First-principles data

| Formula | Space group | Case | Theory | Remark | Result |
|---|---|---|---|---|---|
| wurtzite aluminum nitride | P63mc | Cr(Al), net magnetization 1 μB (q = +2), 2 μB (q = +1) | DD-r2SCAN | such values missed their lab check | emission width at 0 K (electron capture at charge +2) 0.64 eV |
| cubic zinc sulfide | - | V(Zn), net magnetization 1 μB (q = -1), 0 μB (q = -2) | r2SCAN meta-GGA | one charge is never the lowest (negative U); less sure for a partly filled level; such values missed their lab check | emission width at 0 K (electron capture at charge -1) 0.17 eV; emission width at 0 K (hole capture at charge -2) 0.16 eV |